{"compound": "gaseous Fe(dmamp)3", "system": "dmamp: 1-dimethylamino-2-methyl-2-propoxo", "method": "ωB97M-V//PBE0-D3(BJ)", "ground-state spin multiplicity": 6}
{"compound": "a-GaZnO (Ga:Zn = 5:1)", "system": "Zn atom (neighbours O at 1.89, 1.92 and 1.97 Å; nearest metal Ga at 2.91 Å; 2.0 Å from the defect) at an O vacancy holding one H (charge 0; as H on metal; the missing O was bonded to 2 Ga and 1 Zn; nearest metals Ga at 1.8 Å, Zn at 2.0 Å, Ga at 2.2 Å, Ga at 2.6 Å and Ga at 2.8 Å)", "method": "LAK on r2SCAN geometries", "remark": "not checked against measurements; a learned potential made the glass; the isotropic part lacks core polarization; this form is never the stable one in HSE06", "isotropic ⁶⁷Zn hyperfine coupling [MHz]": 131, "principal ⁶⁷Zn hyperfine value (smallest in size) [MHz]": 122, "principal ⁶⁷Zn hyperfine value (middle in size) [MHz]": 123, "principal ⁶⁷Zn hyperfine value (largest in size) [MHz]": 147}
{"compound": "Ta4N3", "space_group": "I4/mmm", "system": "Cu_i migration, chemically ordered alloy", "method": "r2SCAN", "remark": "not checked against measurements; a lower path may be missing", "migration barrier (within the (001) plane) [eV]": 4.10, "upper bound on the migration barrier (in all three dimensions) [eV]": 4.51, "solution energy at the highest saddle (against bulk Cu) [eV]": 7.55}
{"compound": "gas-phase dissociative ionization e⁻ + InH(OMe) → In(OMe) + H⁺ + 2 e⁻", "method": "r2SCAN-D4//ωB97X-D3(BJ)", "remark": "not checked against measurements", "thermochemical threshold energy at 0 K [eV]": 14.61}
{"compound": "the gas-phase dissociation Hf(NMe2)(OEt)⁺ → Hf(OEt) + NMe2⁺", "method": "ωB97M-V//ωB97X-D3(BJ)", "remark": "not checked against measurements; a ground state's spin is unsure; the ion is taken intact, though it has a lower isomer", "dissociation energy at 0 K [eV]": 6.67}
{"compound": "Ru(EtCp)2 adsorbed on bare Cu(111)", "system": "non-dissociative adsorption, θ = 0.67 nm⁻²", "method": "r2SCAN+rVV10", "remark": "this method missed its lab check", "adsorption energy (negative if bound) [eV]": -1.08}
{"compound": "a Si dangling bond (backed by two Si and one O) near the interface of SiO2 on Si(001) under 1.5% biaxial tension", "system": "0.8 Å into the Si from interface 2", "method": "TASK", "remark": "one site in one model; the same calculation in HSE06 failed its lab check", "effective correlation energy U (charge 0) [eV]": 0.99}
{"compound": "CH3NH* ⟶ CH2NH* + H* at the Si-terminated (011) facet of RhSi (MnP structure type, lattice constants b < a < c)", "method": "harmonic transition-state theory on RPBE//rev-vdW-DF2", "log10 of the forward rate constant in s⁻¹ (200 °C)": 2.3, "log10 of the forward rate constant in s⁻¹ (300 °C)": 4.0, "log10 of the forward rate constant in s⁻¹ (400 °C)": 5.1, "log10 of the backward rate constant in s⁻¹ (300 °C, per site at unit coverages)": 12.5}
{"compound": "Ir(211) with an adlayer of C atoms", "system": "simulation cell of 1.09 nm² in the surface plane", "method": "RPBE//rev-vdW-DF2", "remark": "the surface itself rearranges; lies above a mixture of thinner and denser layers in rev-vdW-DF2", "mean formation energy per adsorbate (9.1 per nm², against CH4(g) and H2(g)) [eV]": 2.13}
{"compound": "gas-phase dissociative ionization e⁻ + LuMe2 → LuMe + CH3⁺ + 2 e⁻", "method": "CCSD(T)//ωB97X-D3(BJ)", "remark": "not checked against measurements", "thermochemical threshold energy at 0 K [eV]": 11.77}
{"compound": "2H-aluminum nitride", "system": "Ga_i migration, path: the lowest for long-range travel within one plane, charge +3", "method": "r2SCAN", "remark": "a rival form or path lies close; it may have changed its form; not checked against measurements", "migration barrier at -2% biaxial strain in the (001) plane [eV]": 1.435}
{"compound": "otherwise clean Si(001)-2×1", "system": "reaction SiH2Cl* → SiH2* + Cl* (decomposition of an adsorbed fragment; the group's Cl moves to a surface Si atom that is three or more bonds from its site, and its Si atom bonds to a surface Si atom that is two bonds from its site) at the two atoms of one dimer (Si-SiH2Cl and Ge-Cl), 2.36 nm² cell", "method": "r2SCAN+rVV10", "remark": "a state with two lone dangling bonds may have a lower, spin-polarized form", "zero-point correction to the reaction energy [eV]": 0.00}